Q: What does PBEsol ΔSCF on r²SCAN+rVV10 geometries give for a Nb atom (in F3Nb; bonded to 3 F, and to 3 O of the surface) of the adsorbed product of the step O-H* + O-NbF4* → (O)2NbF3* + HF (earlier: NbF5 monomer binds at O-H and loses F as HF) on a-SiO₂ with OH coverage of 4.1 nm⁻² (adsorbed at an areal density of 0.69/nm²) (remark: not checked against measurements; one small patch, and a learned potential made the glass; the surface is metastable, as it has a lower form; the product may have lower forms; less sure, as electrons probably drifted into a level that the hole pulls down; less sure for a transition metal in a compound)?
A: The Nb 3d5/2 chemical shift referenced to the niobium atom bonded to 5 F in the free NbF₅ molecule is -2.36 eV.